Simulation summary

We ran DFT-PBEsol on Mo8Ru(110) surface [I4/mmm, No. 139] (6.6 Å slab) and found that its γ_surf is 3.25 J m-2.
We ran SevenNet-0 (machine-learned potential) on the (010) surface of Sc3In2Se6 [C2/m] (5.8 Å film) and found that its γ_surf is 0.66 J m-2.
We ran WC on ScTiSi(001) surface [P4/nmm, No. 129] (7.2 Å slab) (remark: doubtful: it includes the strain energy of another functional's geometry) and found that its γ_surf is 1.11 J m-2.
We ran DFT-r2SCAN on CsTiSeS2(110) surface [P-1, No. 2] (13.7 Å slab) (remark: doubtful: it includes the strain energy of another functional's geometry) and found that its γ_surf is 0.64 J m-2.
When Ta2AuAl(110) surface [P4/mmm, No. 123] (8.1 Å slab) is calculated with DFT-r2SCAN, the γ_surf is 2.15 J m-2.
When Rb2LiAlF6(11-20) surface [P-3m1, No. 164] (5.9 Å slab) is calculated with SevenNet-l3i5 (machine-learned potential), the γ_surf is 0.24 J m-2.
We ran PET-OMat-S (machine-learned potential) on Zr4NiS8(100) surface [C2/m, No. 12] (8.4 Å slab) and found that its γ_surf is 1.21 J m-2.
We ran DFT-PBEsol on NiTi(001) surface [P2_1/m, No. 11] (9.3 Å slab) and found that its γ_surf is 1.94 J m-2.
When LaSc2In3(110) surface [P4/mmm, No. 123] (10.2 Å slab) is calculated with DFT-PBEsol, the γ_surf is 1.00 J m-2.
We ran DFT-HSE06 on RbHgSbSe3(001) surface [P2_1/c, No. 14] (8.4 Å slab) and found that its γ_surf is 0.13 J m-2.
We ran HSEsol on the (101) surface of CaNi4Sn2 [I4/mcm] (13.6 Å film) (remark: doubtful: it includes the strain energy of another functional's geometry) and found that its γ_surf is 1.51 J m-2.
When MgAgCuIn(110) surface [F-43m, No. 216] (6.9 Å slab) is calculated with DFT-r2SCAN (remark: doubtful: the cells may differ in a second way, such as a distortion that only some of them made, so their differences needn't come from the stated change), the γ_surf is 0.83 J m-2.
We ran SG4 on VWTaC3(11-20) surface [P3m1, No. 156] (6.1 Å slab) (remark: doubtful: it includes the strain energy of another functional's geometry) and found that its γ_surf is 3.20 J m-2.
When Y5Ru4Ni(110) surface [P4/mmm, No. 123] (9.5 Å slab) is calculated with DFT-HSE06 (remark: doubtful: it includes the strain energy of another functional's geometry), the γ_surf is 1.68 J m-2.
When Nb2WCrC2(110) surface [P4mm, No. 99] (4.4 Å slab) is calculated with HISS (remark: doubtful: it includes the strain energy of another functional's geometry), the γ_surf is 2.59 J m-2.
We ran DFT (LDA) on Hf6In2N(0001) surface [P-3m1, No. 164] (15.3 Å slab) (remark: doubtful: it includes the strain energy of another functional's geometry) and found that its γ_surf is 1.99 J m-2.
When Ag2ZnSiO4(100) surface [I-4, No. 82] (9.9 Å slab) is calculated with DFT-r2SCAN, the γ_surf is 0.89 J m-2.
We ran DFT-r2SCAN on the (010) surface of AgAl3 [Pmmn] (4.0 Å film) and found that its γ_surf is 1.16 J m-2.
When Rb2NiAs2(100) surface [Cmcm, No. 63] (10.2 Å slab) is calculated with BEEF-vdW (remark: doubtful: it includes the strain energy of another functional's geometry), the γ_surf is 0.34 J m-2.
When Ru3Ga2Al(010) surface [Cmmm, No. 65] (6.3 Å slab) is calculated with DFT-HSE06 (remark: doubtful: it includes the strain energy of another functional's geometry), the γ_surf is 1.92 J m-2.
When HfRuPdGa(100) surface [I-4m2, No. 119] (10.5 Å slab) is calculated with PET-OMAD-S (machine-learned potential), the γ_surf is 1.82 J m-2.
When α-RhBi2(001) surface (12.3 Å slab) is calculated with DFT-PBEsol, the γ_surf is 0.82 J m-2.
When Zr3Au3Cu2(10-10) surface [P-62m, No. 189] (5.9 Å slab) is calculated with SevenNet-l3i5 (machine-learned potential), the γ_surf is 1.50 J m-2.
We ran DFT-PBEsol on Fe3PtNi2(100) surface [Pmma, No. 51] (5.5 Å slab) and found that its γ_surf is 2.66 J m-2.
We ran r2SCAN+SOC on Hf5MoN6(10-10) surface [P-62m, No. 189] (9.2 Å slab) (remark: doubtful: it includes the strain energy of another functional's geometry) and found that its γ_surf is 2.65 J m-2.
When YBiSe(100) surface [P4/nmm, No. 129] (6.3 Å slab) is calculated with MACE-MPA-0 (machine-learned potential), the γ_surf is 0.57 J m-2.
We ran DFT (LDA) on the (010) surface of MgSiPAs [Cc] (12.4 Å film) (remark: doubtful: it includes the strain energy of another functional's geometry) and found that its γ_surf is 0.88 J m-2.
When Nb3Rh(110) surface [Fm-3m, No. 225] (9.0 Å slab) is calculated with DFT-PBEsol, the γ_surf is 2.47 J m-2.
When the (100) surface of K2LaReN4 [I-4] (15.2 Å film) is calculated with r2SCAN+SOC (remark: doubtful: it includes the strain energy of another functional's geometry), the γ_surf is 0.27 J m-2.
We ran MACE-MPA-0 (machine-learned potential) on the (10-10) surface of Pt3Pd [P63/mmc] (9.4 Å film) and found that its γ_surf is 1.42 J m-2.
When IrCo8(001) surface [I4/mmm, No. 139] (5.3 Å slab) is calculated with DFT-HSE06 (remark: doubtful: it includes the strain energy of another functional's geometry), the γ_surf is 1.84 J m-2.
When the (101) surface of UCuSb2 [P4/nmm] (7.8 Å film) is calculated with DFT-HSE06 (remark: doubtful: it includes the strain energy of another functional's geometry), the γ_surf is 0.68 J m-2.